the reaction Rh(EtCp)(cod)* → Rh(EtCp)* + cod* on Rh(111) precovered with 1.3 (EtCp) per nm² (1.57 nm² cell, cod: 1,5-cyclooctadiene) was studied in harmonic transition-state theory on r2SCAN+rVV10//rev-vdW-DF2 (remark: the same calculation in rev-vdW-DF2 missed its lab check on clean surfaces' barriers; DFT didn't follow the whole path; the slab's lower magnetic state isn't used; may be too fast, as any rise to the separated fragments isn't counted), where its lg(k$_{fwd}$/s⁻¹) at 200 °C equals -2.2, its lg(k$_{fwd}$/s⁻¹) at 300 °C equals 0.6 and its lg(k$_{fwd}$/s⁻¹) at 400 °C equals 2.5.